DFT results

HSE06 gives oxygen vacancy near the a-Al2O3/a-SiO2 interface (4.1 Å from interface 2 in a-Al2O3, coordinated by 3 Al) (remark: one site in one model) a net spin moment of the cell at charge 0 of 0.00 μ_B and a nearest Al–Al spacing across the vacancy for q = 0 of 2.68 Å.
BEEF-vdW on rescaled rev-vdW-DF2 geometries gives Al/Ru-terminated RuAl(110) with one Ru atom in the outermost plane replaced by O (off-site relaxation of O) (remark: the same calculation in rev-vdW-DF2 missed its lab check on pure metals; metastable, as the impurity lies lower away from the site) an O-for-Ru substitutional energy with μ(O) = E(H2O, gas) − E(H2, gas) and μ(Ru) = E(solid Ru) per atom of 0.10 eV and a segregation energy relative to the equivalent site 4.2 Å below the surface (negative if this site is favored) of -2.55 eV.
r2SCAN+rVV10 predicts that SiMe3(OMe) adsorbed on hydroxylated anatase TiO2(001), with 4.7 terminal OH per nm² (molecular adsorbate, areal density 0.78 nm⁻²) (remark: the real surface's reconstruction is left out) has a distortion energy of the surface on adsorption of 0.08 eV, an adsorbate preparation energy of 0.03 eV, an interaction term of the adsorption energy, with adsorbate and surface in their deformed geometries of -0.97 eV and a nonlocal vdW term of the adsorption energy of -0.32 eV.
HSE06 gives a Ge atom occupying an In lattice site in ZnInGaO4 (R3m, rhombohedral) (ordered approximant, net defect charge +1 e) (remark: its small supercell probably lowers the symmetry) a Ge-O bond length (2 nearest O atoms) of 1.96 Å, a Ge–O bond-stretching stiffness for each of the 2 O atoms closest to Ge of 3.6 eV/Å², a Ge–O distance (3rd to 5th nearest O atoms) of 1.96 Å, a spring constant for stretching between germanium and the 3rd to 5th closest oxygen atoms of 3.1 eV/Å², a distance between Ge and its 6th closest O neighbour of 1.98 Å and a k_stretch(Ge–O) for the 6th nearest O of 2.2 eV/Å².
PBEsol on HSE06 geometries predicts that N on O's site in cubic Y2O3 (Ia-3) (charge 0, spin 1/2, about C1 symmetry) has a spin population summed over all N atoms of 0.78 electrons, a spin population summed over all O atoms of 0.19 electrons and a spin population summed over all Y atoms of 0.03 electrons.
harmonic transition-state theory on r2SCAN+rVV10//rev-vdW-DF2 gives the dissociation step *RuCl2(CO)2 → *RuCl2(CO) + *CO on Cl/Ru(0001) with 5.9 Cl atoms per nm² already on the surface (surface cell area 1.02 nm²) (remark: the same calculation in rev-vdW-DF2 missed its lab check on clean surfaces' barriers; the barrier may be too high, as the path starts above the reactants' lowest state; the saddle has no imaginary mode on a rigid slab; the barrier may be too low, as DFT didn't follow the whole path; an earlier saddle may be higher) a log10 of the forward rate coefficient in s⁻¹ at 200 °C of -0.1, a log10 of the forward rate coefficient in s⁻¹ at 300 °C of 2.1 and a log10 of the forward rate coefficient in s⁻¹ at 400 °C of 3.6.
r²SCAN predicts that an O atom (bonded to 2 In and 2 Zn; 3.32 Å from the defect) at an O vacancy holding one H (charge +1; as H on metal; the missing O was bonded to 3 In and 1 Ga; nearest metals In at 2.0 Å, In at 2.2 Å, In at 2.3 Å, Ga at 2.8 Å and Zn at 3.2 Å) in amorphous In-Ga-Zn oxide (In:Ga:Zn = 3:1:2) (remark: such values missed their lab check; a learned potential made the glass; the sign means little, as η is near 1) has a ¹⁷O QCC (C_Q) of 2.58 MHz and an electric field gradient asymmetry parameter of 0.93.
PBE0-D3(BJ) on r2SCAN+rVV10 geometries predicts that one Ne atom in organosilica glass (SiCOH) with Si:CH3 = 3:1 (model composition Si30C10O55H30) (at the bottleneck of one cell, in a ring of 9 Si and 9 O atoms, centered 2.15 Å from the nearest atom of the unperturbed glass, shortest contact Ne–H 2.27 Å) (remark: not checked against measurements; the glass is a bond-switching model) has a permeation energy barrier ΔE_perm (top of the easiest pathway through the glass, with the free gas as zero) of 0.17 eV and an E_a for diffusion (highest transition state on the easiest route through the glass vs. the most stable site) of 0.25 eV.
r2SCAN+rVV10 predicts that O adatom on clean Ta(110) (0.81/nm² coverage) has a Bader charge on the adsorbate (net, positive for electron loss) of -1.27 e, a Φ(with adsorbate) − Φ(without adsorbate) of -0.12 eV and a magnitude of the net Hirshfeld spin moment on the adsorbate of 0.00 μ_B.
B2GP-PLYP-D3(BJ)//ωB97X-D3(BJ) gives the dissociative attachment of a free electron to RuO2 (gas phase, products RuO⁻ and O) (remark: not checked against measurements; spin-contaminated) a thermodynamic threshold energy at 0 K of 4.40 eV.
r2SCAN on HSE06 geometries predicts that interstitial Fe in diamond cubic Si (Fd-3m) (charge 0, spin 1, about Td symmetry, nucleus: Si with 4 Si at 2.35 to 2.36 Å, 4.52 Å from the atom with the most spin, mean of 12 alike) (remark: the isotropic part lacks core polarization) has a ²⁹Si isotropic hf coupling (A_xx + A_yy + A_zz)/3 of -2.86 MHz and an anisotropic part b of the silicon-29 hyperfine interaction (where A∥ = a + 2b) of -0.47 MHz.
r2SCAN+rVV10 gives a short-circuited Al(111)/wurtzite Al0.67Sc0.33N(0001)/Al(111) capacitor (8 cation planes thick, ordered alloy with zigzag chains of the rarer cation, fcc Al strained to fit the film, abrupt single-domain model, with 1/3 N added for each outermost cation at its top interface, polarized toward the top interface) (remark: not checked against measurements; an electrode reconstructed; an electrode reconstructed in the reference capacitor) a change in electron barrier height at the top interface relative to the stoichiometric interface of -0.28 eV.
scalar-relativistic Hartree-Fock predicts that a neutral Si atom interacting with a neutral Zr atom in vacuum (energies in the center-of-mass system, classical scattering by the repulsive branch of the lowest state identified) (remark: not checked against measurements) has an elastic momentum-transfer cross section Q_m at 100 eV of 3.94 Å², an elastic momentum-transfer cross section Q_m at 300 eV of 2.30 Å², an elastic momentum-transfer cross section Q_m at 1000 eV of 1.09 Å² and an elastic momentum-transfer cross section Q_m at 3000 eV of 0.514 Å².
r²SCAN predicts that polar orthorhombic (Pca21) Hf0.5Zr0.5O2 ((111) thin film, -2% epitaxial strain, one Hf16Zr16O64 SQS supercell, lowest unconstrained path found for ferroelectric switching of 32 f.u.) (remark: not checked against measurements) has an activation barrier for ferroelectric switching of 27.7 meV per formula unit.
scalar-relativistic Hartree-Fock gives a neutral Br atom interacting with a neutral I atom in vacuum (head-on approach along the lowest potential curve found, at the stated c.m. energy) (remark: not checked against measurements) an internuclear separation at closest approach for E = 1 eV of 2.096 Å, an internuclear separation at closest approach for E = 3 eV of 1.976 Å, an internuclear separation at closest approach for E = 10 eV of 1.769 Å, an internuclear separation at closest approach for E = 30 eV of 1.525 Å, an internuclear separation at closest approach for E = 100 eV of 1.218 Å and an internuclear separation at closest approach for E = 300 eV of 0.940 Å.
r2SCAN+rVV10 gives the reaction N-H* + Ru(PhEt)(Et-chd) → N-Ru(Et-chd)(PhEt·H)* (Ru(PhEt)(Et-chd) = (1-ethyl-1,4-cyclohexadiene)(ethylbenzene)ruthenium) on AlN(0001) with three NH2 and one NH3 per four surface Al atoms (1.00 nm² supercell) (remark: this method missed its lab check on barriers; a lower path may exist; crowded by its periodic images; the polar slab has an unscreened field) an activation barrier from the adsorbed state of 3.06 eV and an apparent activation energy relative to the separated reactants of 2.14 eV.